Calculated properties

compound, symmetry, theory, result
triclinic ordered Hf0.5Ti0.5Nb0.5Ta0.5C2, P-1, GGA-PBEsol, volume 11.0 Å³ per atom
triclinic ordered RbSbTe0.5Se1.5, P1, r²SCAN, volume 39.0 Å³ per atom
tetragonal U3Si2C2, I4/mmm, HISS, magnetic moment 0.79 μB per atom
rhombohedral ordered Mg0.25Hg0.75S, R3m, HSE, calculated band gap 0.94 eV